r2SCAN+rVV10 predicts that C₂H₄O₂N₂ [#14] has a shear modulus G of 7 GPa and a Young's modulus (Y) of 20 GPa.